{"formula": "gas-phase dissociative electron attachment e⁻ + InF3(SMe2) → InF3⁻ + Me2S", "xc": "B2GP-PLYP-D3(BJ)//ωB97X-D3(BJ)", "remark": "not checked against measurements", "thermochemical threshold energy at 0 K [eV]": -1.12}
{"formula": "dissociation of adsorbed SiI₃ into SiI₂* and I* on Si-terminated CoSi₂(111)", "xc": "harmonic transition-state theory on r2SCAN+rVV10//rev-vdW-DF2", "remark": "the same calculation in rev-vdW-DF2 missed its lab check on barriers", "log10 of the forward rate constant in s⁻¹ (200 °C)": 12.6, "log10 of the forward rate constant in s⁻¹ (300 °C)": 12.5, "log10 of the forward rate constant in s⁻¹ (400 °C)": 12.5, "log10 of the backward rate constant in s⁻¹ (300 °C, per site at unit coverages)": 7.4}
{"formula": "HfO2/SiO2 on Si(001)", "case": "Si atom (bonded to 3 O at 1.63 to 1.65 Å and 1 Si at 2.41 Å; 1.3 Å from the defect's centre; 2.7 Å into the amorphous SiO2 from the Si/SiO2 interface at the channel's upper face) at an O vacancy (charge 0; 2.7 Å into the amorphous SiO2 from the SiO2/HfO2 interface nearest the channel's upper face) in a stack", "xc": "r2SCAN ΔSCF on HSE06 geometries", "remark": "atoms' shifts narrowly missed their lab check; one small model of the interface; the frozen core made Si's shifts 12% too large in test molecules", "core-level Si 2p binding-energy shift (relative to the same atom without the defect) [eV]": -0.64}
{"formula": "the gas-phase protolysis Ru(EtCp)(dmpd) + CH3OH → Ru(CH3O)(EtCp) + Hdmpd", "case": "Hdmpd: 2,4-dimethyl-1,3-pentadiene, dmpd: 2,4-dimethylpentadienyl", "xc": "ωB97M-V//ωB97X-D3(BJ)", "Eckart tunneling factor at the highest transition state (100 °C)": 1, "Eckart tunneling factor at the highest transition state (200 °C)": 1, "Eckart tunneling factor at the highest transition state (300 °C)": 1, "Eckart tunneling factor at the highest transition state (400 °C)": 1}
{"formula": "one Cl atom on substrate-free graphene with a hexagonal six-vacancy cluster and N_C substitutions at its 6 rim sites", "case": "at its landing spot on the sheet", "xc": "r2SCAN+rVV10", "remark": "within the noise", "harmonic wavenumber of the guest with the sheet held still (2nd highest mode) [cm-1]": 87, "harmonic wavenumber of the guest with the sheet held still (3rd highest mode) [cm-1]": 42}
{"formula": "surface reaction HfCl₄* + H* ⟶ HfCl₃* + HCl* on the Hf/N-terminated HfN(100) slab", "xc": "r2SCAN+rVV10//rev-vdW-DF2", "remark": "the same calculation in rev-vdW-DF2 missed its lab check; the program warned about an electronic state; freeing the products takes more than this barrier; probably too high; only an estimate, as no saddle converged; a reactant or product has no intact minimum", "activation barrier from the separately adsorbed reactants [eV]": 3.18}
{"formula": "amorphous BN (sp²-bonded) containing one interstitial Cu atom", "case": "+1 charge state, average over supercells", "xc": "r2SCAN+rVV10 on r2SCAN geometries", "remark": "not checked against measurements; the glass is a bond-switching model; the guest binds to a flaw of the glass in some cells; may be too low, as a lower state was found", "barrier to migrate 10 Å from its lowest site [eV]": 1.99}
{"formula": "clean GaAs(001)-c(4×4)α", "case": "reaction PH3(g) → PH2* + H* (dissociative adsorption; PH2 goes to the Ga atom and H to the As atom) at the two atoms of one dimer (bare Ga and bare As), the dimer is the middle one of its block, 1.28 nm² cell", "xc": "RPBE//r2SCAN+rVV10", "remark": "not checked against measurements", "adsorption energy before reaction (negative if bound) [eV]": -0.26, "reaction energy (from the separated reactants to the product) [eV]": 0.01}
{"formula": "beta-Si3N4", "sg": "P63/m", "case": "Si on N's site next to a vacancy of N, charge -3, spin 1/2, on the N site with 3 Si at a mean 1.74 Å and the N site with 3 Si at a mean 1.74 Å, about C1 symmetry, nucleus: Si with 4 N at 1.69 to 1.75 Å, 5.23 Å from the atom with the most spin", "xc": "DD-PBE0 on HSE06 geometries", "net spin on the atom (in its Voronoi cell) [electrons]": 0.012}
{"formula": "BH2Br adsorbed on W(110)", "xc": "RPBE//rev-vdW-DF2", "remark": "the same calculation in rev-vdW-DF2 missed its lab check", "adsorption energy (negative if bound) [eV]": -2.31, "formation energy (against BH3(g), HBr(g) and H2(g)) [eV]": -3.10}
{"formula": "interstitial O in amorphous In-Ga-Zn-O with an In:Ga:Zn atomic ratio of 5:1:6", "case": "at a site where it rests at charge 0 as a peroxide ion, with O bonded to In at 2.17 Å, Zn at 2.21 Å, In at 2.55 Å, and O bonded to In at 2.13 Å, In at 2.38 Å, In at 2.41 Å, Fermi level at the conduction band minimum, against ½O2", "xc": "DD-PBE0", "remark": "a learned potential made the glass; not checked against measurements, and a related check on crystals missed; a single hole may be bound too weakly; one site in one model", "formation energy (charge -1) [eV]": 0.10}
{"formula": "Co at the Σ13 (31-40)[0001] symmetric tilt grain boundary in hcp Ru", "case": "substituting for Ru 3.0 Å from the boundary plane, one solute atom per 0.83 nm²", "xc": "r²SCAN", "remark": "this method missed its lab check", "segregation energy from a substitutional site in bulk Ru (negative if bound) [eV]": -0.17}
{"formula": "Si", "case": "Y at an interstitial site, most stable geometry for each charge state", "xc": "DD-r2SCAN", "remark": "the spin is unsure", "transition level above valence band (+1/0) [eV]": 0.87, "pressure coefficient of the transition level's height above the valence band (+1/0) [meV/GPa]": -17, "pressure coefficient of the transition level's depth below the conduction band (+1/0) [meV/GPa]": 0}
{"formula": "the gas-phase insertion SiH(N(CH3)2)3 + SiH2 → CH3N(CH3)Si(N(CH3)2)(SiH3)N(CH3)CH3", "xc": "transition-state theory with Eckart tunneling on PBE0-D3(BJ)//ωB97X-D3(BJ)", "remark": "the same calculation in ωB97M-V missed its lab check on rates; in ωB97M-V at 300 °C it's limited by collisions, so only an upper bound; overstated, as the saddle lies below the reactants; may be far slower at low pressure", "log10 of the rate constant in cm³ molecule⁻¹ s⁻¹ (100 °C, high-pressure limit)": -9.4, "log10 of the rate constant in cm³ molecule⁻¹ s⁻¹ (200 °C, high-pressure limit)": -9.3, "log10 of the rate constant in cm³ molecule⁻¹ s⁻¹ (300 °C, high-pressure limit)": -9.3, "log10 of the rate constant in cm³ molecule⁻¹ s⁻¹ (400 °C, high-pressure limit)": -9.2}
{"formula": "InGaZnO₄ (indium gallium zinc oxide)", "sg": "P2/m, no. 10", "case": "Ga-site Al next to Ga-site Al, Ga and Zn ordered in rows, charge 0, atom: O with 2 Al at 1.83 Å and 1 Zn at 2.02 Å, 1.8 Å from the defect", "xc": "PBEsol ΔSCF on r2SCAN geometries", "remark": "such values missed their lab check", "core-level O 1s binding-energy shift (relative to the same site in the perfect crystal) [eV]": -0.08, "core-level O 1s binding-energy shift (relative to the mean over O's sites in the perfect crystal) [eV]": 0.18}
{"formula": "bare Rh(111)", "case": "surface Rh atom (bonded to 9 Rh, and to F of the adsorbate; level with the adsorbate-free surface's top heavy atom; one of 8 alike) beside reacted ClF3 (split into Cl (on Rh) and 3 × F (on Rh)), coverage 1.01 per nm²", "xc": "PBEsol ΔSCF on r2SCAN+rVV10 geometries", "remark": "its lab check passed, but had no case like this; other products may be lower", "core-level Rh 3d5/2 binding energy (from the Fermi level, calibrated to one measured line) [eV]": 306.91, "core-level Rh 3d5/2 binding-energy shift (relative to the substrate's own line) [eV]": -0.31}
{"formula": "gaseous SF4", "case": "name: sulfur tetrafluoride", "xc": "ωB97M-V without VV10//ωB97X-D3(BJ)", "dipole moment [D]": 0.69}
{"formula": "A15 RhNb₃", "case": "DFT-r2SCAN optimised crystal structure", "xc": "r2SCAN + Boltzmann transport with a constant mean free path", "remark": "this method missed its lab check; the bands' parts of the mean Hall coefficient nearly cancel, so unequal scattering could change even its sign", "apparent carrier density from the size of the mean Hall coefficient at 295 K [×10²² cm⁻³]": 10.3, "Hall mobility at 295 K per nm of mean free path [cm²/(V s)]": 0.411}
{"formula": "free pair of neutral silicon and hafnium atoms", "case": "best candidate found for the electronic ground state", "xc": "scalar-relativistic r2SCAN", "highest occupied orbital energy (0.6 Å apart) [eV]": -4.95, "highest occupied orbital energy (0.7 Å apart) [eV]": -4.95, "highest occupied orbital energy (0.8 Å apart) [eV]": -3.83, "highest occupied orbital energy (0.9 Å apart) [eV]": -4.16, "highest occupied orbital energy (1 Å apart) [eV]": -3.64, "highest occupied orbital energy (1.1 Å apart) [eV]": -4.01}
{"formula": "gas-phase dissociative electron attachment e⁻ + BMeI2 → BI2⁻ + CH3", "xc": "B2GP-PLYP-D3(BJ)//ωB97X-D3(BJ)", "remark": "not checked against measurements", "thermochemical threshold energy at 0 K [eV]": 2.55}
{"formula": "polar orthorhombic (Pca21) Hf₀.₅Zr₀.₅O₂ with Ti on 6.25% of the cation sites", "case": "single-domain (001) epitaxial film at -3% in-plane biaxial strain, single Hf₁₅Zr₁₅Ti₂O₆₄ SQS, 1 ∥ long axis, 3 ∥ polarization defined relative to the fluorite phase", "xc": "PBEsol", "remark": "not checked against measurements; functionals disagree widely", "piezoelectric constant e33 [C/m²]": -0.35}
{"formula": "TiN (titanium nitride)", "sg": "Fm3̄m, no. 225", "case": "kink in a ledge lying along [010] on the (100) surface plane, unreconstructed, from the vicinal (21 -1 5) surface with kinks 10.5 Å apart and terraces 8.8 Å wide, mean of its two sorts of kink", "xc": "RPBE on rescaled PBEsol geometries", "remark": "the same calculation in r2SCAN+rVV10 missed its lab check; a single point with large forces left, so relaxing it would change the energy", "kink formation energy [meV]": 437}
{"formula": "the transition state of the gas-phase silylation CuCl + SiH2Cl2 → Cu(SiHCl2) + HCl", "case": "singlet path", "xc": "ωB97X-D3(BJ)", "Cu-Cl distance (breaking bond) [Å]": 2.15, "Cu-Cl Mayer bond order (breaking bond)": 0.81, "H-Si distance (breaking bond) [Å]": 2.57, "H-Si Mayer bond order (breaking bond)": 0.13, "Cu-Si distance (forming bond) [Å]": 2.26, "Cu-Si Mayer bond order (forming bond)": 0.85}
{"formula": "OH-terminated amorphous SiO₂ (4.1 OH nm⁻²)", "case": "reaction O-H* + MoCl5 → O-MoCl4* + HCl at a full inhibitor layer of trimethoxy(phenyl)silane (bound by SiPh(OMe)3 + H* → SiC8H11O2* + CH4O; 2.1 per nm²), less one molecule per cell,, at a gas pressure of 10 Pa, in a 1.45 nm² simulation cell", "xc": "transition-state theory on optB88-vdW//r2SCAN+rVV10", "remark": "not checked against measurements; one patch of a glass that a learned potential made; the reference layer relaxed to a lower form; the slab has a lower form; with estimated vibrations", "Arrhenius activation energy of the reaction from the adsorbed state (400 °C) [eV]": 1.19, "log10 of the rate constant of the reaction from the adsorbed state in s⁻¹ (400 °C)": 4.3, "log10 of the reverse rate constant in s⁻¹ (400 °C)": 5.3, "Arrhenius activation energy of desorption of the gaseous product (400 °C) [eV]": 0.28, "log10 of the rate constant of desorption of the gaseous product in s⁻¹ (400 °C)": 12.2, "log10 of the reaction probability per collision (400 °C)": -3.4}
{"formula": "gaseous La(SH)2⁻", "case": "singlet, anion of: bis(sulfanyl)lanthanum", "xc": "ωB97X-D3(BJ)", "remark": "a ground state's spin is unsure", "La-S distance (center to ligand) [Å]": 2.715, "S-La-S angle [degrees]": 135}
{"formula": "free-standing (112) slab of tetragonal (P42/nmc) Hf₀.₅Zr₀.₅O₂ with 6 cation layers", "case": "3.6 x 3.6 x 5.2 Å reference cell for hkl, interleaved Hf and Zr planes, uncovered surfaces", "xc": "PBEsol on r2SCAN+rVV10 geometries", "remark": "not checked against measurements; the film left that phase as it relaxed, and what it became depends on the search", "excess energy per surface area (mean of both faces, relative to the crystal) [J/m²]": 1.444, "energy relative to the bulk monoclinic (P21/c) phase [meV per cation]": 657.5, "magnitude of the difference between its faces' vacuum levels [eV]": 0.00}
{"formula": "V₂N (vanadium nitride)", "sg": "P3̄1m, no. 162", "case": "Hᵢ migration, tunneling neglected, fastest direction, which lies in the (001) plane, at 1 bar H₂, assuming a dilute solution and no compound formation", "xc": "r2SCAN+rVV10 + harmonic transition-state theory on rescaled r2SCAN geometries and vibrations", "remark": "not checked against measurements; reaching this path from the most stable site may cost more", "log10 of the permeability in atoms/(m s) (100 °C)": 10.3, "log10 of the permeability in atoms/(m s) (400 °C)": 14.1, "log10 of the permeability in atoms/(m s) (800 °C)": 15.8}
{"formula": "gas-phase reaction RuBr2 → RuBr + Br", "xc": "PBE0-D3(BJ)", "remark": "spin-orbit coupling is treated only roughly", "Ru-Br distance to the leaving ligand in the reactant [Å]": 2.371, "total Wiberg-Mayer bond order to the leaving ligand": 0.84, "relaxed force constant of the bond that breaks [N/m]": 208, "Bader charge on the leaving ligand in the reactant [e]": -0.47, "electronic dissociation energy to unrelaxed fragments [kJ/mol]": 361}
{"formula": "wurtzite AlN with La on 8.33% of the cation sites", "case": "(0001) film at 0% biaxial strain, one quasi-random Al44La4N48 cell", "xc": "PBEsol", "remark": "not checked against measurements", "static permittivity perpendicular to c (at fixed strain)": 10.04, "static permittivity along c (at fixed strain)": 12.11}
{"formula": "gas-phase dissociative electron attachment e⁻ + ZnHMe → ZnH⁻ + CH3", "xc": "ωB97M-V//ωB97X-D3(BJ)", "remark": "not checked against measurements", "thermochemical threshold energy at 0 K [eV]": 2.33}
{"formula": "clean NiSi(010) slab (Miller indices referred to the Pnma cell with b shortest)", "case": "surface Ni atom (bonded to 6 Si, and to Si of the adsorbate; 1.3 Å below the adsorbate-free surface's top heavy atom) beside reacted SiH2 (split into SiH (on Ni and Si) and H (on Ni)), at a coverage of 0.89/nm²", "xc": "PBEsol ΔSCF on r2SCAN+rVV10 geometries", "remark": "its lab check passed, but had no case like this; the thin slab distorts; the surface is metastable, as it has a lower form; its calibration, in a metal, may not carry over; other products may be lower", "core-level Ni 2p3/2 binding energy (from the Fermi level, calibrated to one measured line) [eV]": 853.36}
{"formula": "gaseous TeO2F", "case": "name: fluorodioxotellurium", "xc": "r2SCAN-D4//ωB97X-D3(BJ)", "remark": "this method's mean absolute error is over its lab check's limit", "adiabatic electron affinity [eV]": 4.18}